First-principles data

formula, symmetry, case, method, remark, result
bridgmanite (MgSiO3), -, "bromine-for-oxygen substitution (Br_{O}) (4-fold site), site fraction 1/24", LDA, -, total spin magnetic moment of the cell 0.924 Bohr magnetons; maximum local spin moment 0.142 Bohr magnetons
GaAlP2, "C2, no. 5", "magnesium-for-aluminum substitution (Mg_{Al}) (site 2 of 4), site fraction 1/8", HSE06, doubtful, total spin magnetic moment of the cell 0.498 Bohr magnetons; maximum local spin moment 0.090 Bohr magnetons
ε-Fe5Al8, -, "molybdenum-for-aluminum substitution (Mo_{Al}) (12-fold site), site fraction 1/16", LDA, doubtful, total spin magnetic moment of the cell 13.32 Bohr magnetons
CsO4Br, "I4_1/amd, no. 141", "neutral bromine vacancy defect (Vac_{Br}), 24 atoms/cell", PBEsol+D3(BJ), doubtful: the cell isn't fully relaxed, total spin magnetic moment of the cell 1.074 Bohr magnetons; maximum local spin moment 0.281 Bohr magnetons
CrPd14Te, P4/mmm, "neutral Pd vacancy (site 4 of 5), 32-atom cell", r2SCAN, doubtful, total spin magnetic moment of the cell 5.023 Bohr magnetons
Rb2SeCl6, "Fm-3m, no. 225", "tungsten-for-selenium substitution (W_{Se}), site fraction 1/4", PBEsol, -, total spin magnetic moment of the cell 2 Bohr magnetons; maximum local spin moment 1.268 Bohr magnetons
Ba2LaRuO6, "P-1, no. 2", "cesium-for-barium substitution (Cs_{Ba}), site fraction 1/6", r2SCAN, not the ground state, total spin magnetic moment of the cell 8 Bohr magnetons; maximum local spin moment 1.670 Bohr magnetons
Sr2H3NO6, "P-62m, no. 189", "potassium-for-strontium substitution (K_{Sr}), site fraction 1/4", r2SCAN+D4, -, total spin magnetic moment of the cell 1 Bohr magnetons; maximum local spin moment 0.070 Bohr magnetons
BaMo6Te6, "P-6, no. 174", "antimony-for-molybdenum substitution (Sb_{Mo}) (site 1 of 2), site fraction 1/12", TM, -, total spin magnetic moment of the cell 0.999 Bohr magnetons; maximum local spin moment 0.145 Bohr magnetons
Ca3MgO4, "Pmmm, no. 47", "fluorine-for-oxygen substitution (F_{O}) (site 2 of 3), site fraction 1/16", PBEsol, "doubtful: the moment doesn't fit the electron count, so bands are partly filled on this k-mesh", total spin magnetic moment of the cell 0.551 Bohr magnetons; maximum local spin moment 0.030 Bohr magnetons
Mg2Cd2SeTe3, "C2, no. 5", "arsenic-for-tellurium substitution (As_{Te}) (site 2 of 3), site fraction 1/12", PBEsol+SOC, "doubtful: the moment doesn't fit the electron count, so bands are partly filled on this k-mesh", total spin magnetic moment of the cell 0.601 Bohr magnetons; maximum local spin moment 0.135 Bohr magnetons; max. abs. orbital moment on a single atom 0.010 Bohr magnetons
RuAgBi2O6, "R3, no. 146", "neutral copper in an interstitial position (Cu_{i}), 30 atoms/cell", r2SCAN, -, total spin magnetic moment of the cell 8 Bohr magnetons; maximum local spin moment 1.561 Bohr magnetons
3C-AlN, -, "zinc-for-aluminum substitution (Zn_{Al}), site fraction 1/27", PBEsol, -, total spin magnetic moment of the cell 0.999 Bohr magnetons; maximum local spin moment 0.112 Bohr magnetons
ScAl5N6, "P-4m2, no. 115", "neutral scandium vacancy defect (Vac_{Sc}), 48 atoms/cell", PBEsol, -, total spin magnetic moment of the cell 1 Bohr magnetons; maximum local spin moment 0.163 Bohr magnetons
Cd2Zn5S6Se, "R3m, no. 160", "neutral zinc vacancy defect (Vac_{Zn}) (site 2 of 5), 42 atoms/cell", PBEsol, doubtful, total spin magnetic moment of the cell 0.182 Bohr magnetons; maximum local spin moment 0.036 Bohr magnetons
cubic perovskite SrSiO3, -, "chromium-for-silicon substitution (Cr_{Si}), site fraction 1/8", optB86b-vdW, -, total spin magnetic moment of the cell 2.002 Bohr magnetons; maximum local spin moment 1.912 Bohr magnetons
BaLaNO, "Pmc2_1, no. 26", "neutral barium vacancy defect (Vac_{Ba}), 32 atoms/cell", r2SCAN+D3(BJ)-ATM, doubtful: it relaxed to a cell whose proportions differ from the given one's by over 8%, total spin magnetic moment of the cell 2 Bohr magnetons; maximum local spin moment 0.599 Bohr magnetons
Al2Ti2GeO9, C2/m, "H substituting for O (site 3 of 7), 1 in 18", r2SCAN+D3(BJ), doubtful, total spin magnetic moment of the cell 0.500 Bohr magnetons; maximum local spin moment 0.145 Bohr magnetons
CsO3Cl, "R3m, no. 160", "sulfur-for-chlorine substitution (S_{Cl}), site fraction 1/7", r2SCAN, -, total spin magnetic moment of the cell 1 Bohr magnetons; maximum local spin moment 0.223 Bohr magnetons
wolframite-type MgMoO4, -, "sodium-for-molybdenum substitution (Na_{Mo}), site fraction 1/4", PBEsol, -, total spin magnetic moment of the cell 3 Bohr magnetons; maximum local spin moment 0.798 Bohr magnetons
ScNi2AsO6, "R3, no. 146", "neutral nickel vacancy defect (Vac_{Ni}) (site 2 of 2), 40 atoms/cell", r2SCAN, -, total spin magnetic moment of the cell 0.001 Bohr magnetons; maximum local spin moment 1.607 Bohr magnetons
orthorhombic V2O5, "Pmmn, no. 59", "manganese-for-vanadium substitution (Mn_{V}), doped with 25% manganese", GAM, -, total spin magnetic moment of the cell 2 Bohr magnetons; maximum local spin moment 2.034 Bohr magnetons
CoAgCu3, I4mm, "neutral Ag-on-Co antisite, 25-atom cell", r2SCAN+rVV10, -, total spin magnetic moment of the cell 7.294 Bohr magnetons; maximum local spin moment 1.884 Bohr magnetons
Sc4InGaN6, "Pmm2, no. 25", "neutral scandium vacancy defect (Vac_{Sc}) (site 4 of 4), 24 atoms/cell", PBEsol, "doubtful: the moment doesn't fit the electron count, so bands are partly filled on this k-mesh", total spin magnetic moment of the cell 0.541 Bohr magnetons; maximum local spin moment 0.129 Bohr magnetons